Computed values

Q: What does DFT-PBE give for a (001)-oriented film of RuTiGe (roughly 12 angstroms thick, using the ordered phase's crystallographic axes, outermost titanium atoms replaced by silicon)?
A: The DOS within ~0.2 eV of E_F is 0.480 states/eV per atom.

Task: estimate the DFT-PBE result for NbTaLi₂S₆ [R3].
Answer: lattice parameter a 6.319 Å, c-axis length 16.93 Å, mass density 4.085 g cm⁻³, ⟨d_NN⟩ 2.373 Å and Li–neighbour distance averaged over the 6 closest atoms 2.595 Å